## beta-MnO2 (P42/mnm), double counting: following, kelvin: 600
PBEsol+DMFT at 600 K with no U on the anions results
share of the density of states projected onto magnetic ions at the poorer gap edge in dynamical mean-field theory (0 if there is no gap or a wide band sets it): 51 %

## CuTiF₇ (Imma)
DFT (r2SCAN) results
mass loss as F₂ in the first decomposition step: 7.8 %

## double perovskite Sr₂LuNbO₆
an optimally tuned hybrid (PBE-based) results
tuned short-range exact-exchange admixture: 24.9 %
position variance ⟨r²⟩ − ⟨r⟩² of the tuning Wannier function: 1.27 Å²

## LaAcAg₂As₄ (Cmm2)
r2SCAN+rVV10 results
formation energy per atom: -0.95 eV per atom

## Cs₂SrBr₂Cl₂ (I4/mmm)
an optimally tuned hybrid (PBE-based) results
tuned short-range exact-exchange admixture: 53.0 %
position variance ⟨r²⟩ − ⟨r⟩² of the tuning Wannier function: 1.98 Å²

## Tl₂GeTe₅ (I4/mcm), ISPIN = 1
r2SCAN+rVV10 results
volume per atom: 32.5 A^3/atom

## Ag₃BiSe₃ (R3c)
r2SCAN+D4 results
calculated density: 7.52 g/cm3
energy above the convex hull of competing phases: 40 meV/atom

## Sr₂TaVO₆ (C2/m), gap: own, wavelength: 589, thickness: 500
r2SCAN+U results
calculated absorption onset offset E_onset − E_g: 0.40 eV
calculated Kane energy parameter of the lowest vertical band-to-band transition: 0.00 eV
refractive index at a wavelength of 589 nm: 2.33
optical anisotropy Δn (589 nm): 0.258

## Ag₂In₂GeS₆ (Cc)
r2SCAN+rVV10 results
volume per atom: 23.0 A^3/atom

## MnFe₃B₄ (Pmc2₁)
DFT (PBE) results
formation energy per atom: -0.41 eV per atom

## Co₄Ge₂P₇S₃ (P1)
DFT (r2SCAN) results
occupied Co d-band center: -2.65 eV

## Ni7Al2O10 (P-3m1)
r2SCAN+U results
calculated density: 5.68 g/cm3
energy above the convex hull of competing phases: 64 meV/atom

## Li₂AuSb (F4̄3m)
DFT (r2SCAN) results
incompressibility: 61 GPa

## KMoF₄ (P4/mbm)
hybrid DFT (HSE06) results
calculated band gap E_g: 3.65 eV

## Rb₃NaBe₂F₈ (P3̄m1)
hybrid DFT (HSE06) results
formation energy per atom: -3.17 eV per atom

## K₂Fe(SO₄)F₂ (P1̄)
r2SCAN+U results
remark: the magnetic order is undecided
magnetic moment: 0.40 μB/atom